* AlSiSe3 (R-3, rhombohedral), (0001) face: DFT (r2SCAN) ionization potential 6.2 eV
* TlScS2 (P63/mmc): r2SCAN+rVV10 largest longitudinal-mode acousto-optic figure of merit 34.71 10⁻¹⁵ s³/kg, Brillouin figure (n⁷p²/ρv)_max 1832 10⁻⁹ m² s/kg, orientation-averaged dn/dp 21.92 10⁻³ per GPa, maximum stress-optic constant C 13.66 per TPa
* TaTiNdO6 (Pna21, orthorhombic): r2SCANh (remark: 4f moments left out) net spin moment 0.0 μ_B/atom
* SnBeCu2Te4 (I-4, tetragonal): HSE06+D3 formation energy per atom -0.2 eV atom⁻¹
* SnLi2S3 (Cc, monoclinic): hybrid DFT (HSE06) theoretical E_gap 2.9 eV; vs measured: SnLi2S3 (monoclinic, C2/c): band gap = 2.38 eV
* Rh7Nb (Fm-3m, cubic): DFT-PBEsol logarithmically averaged phonon energy ħω_log 20.9 meV, London penetration depth λL in the clean limit 36 nm, ξ_clean 1045 nm, twice the first moment of the Eliashberg function α²F(ω) 191 meV²
* Na3Cd5 (I-4m2): r2SCAN+rVV10 formation energy per atom -0.1 eV atom⁻¹
* beta-Cr2CaO4: DFT (r2SCAN) elastic shear modulus 114 GPa, Young's modulus E 287 GPa